Simulation summary

| compound | method | remark | result |
|---|---|---|---|
| the reaction CHC* → C2* + H* on Al/Cu-terminated θ-CuAl2(101) | rev-vdW-DF2 | this method missed its lab check; the surface itself rearranges | activation energy from the adsorbed reactant 1.42 eV |
| the reaction SiF3I* → SiF2I* + F* on Mo/Si-terminated tetragonal MoSi2(110) | rev-vdW-DF2 | this method missed its lab check; only an estimate, as no saddle converged | activation energy from the adsorbed reactant 0.47 eV; E_TS relative to the gas-phase reactant -0.33 eV |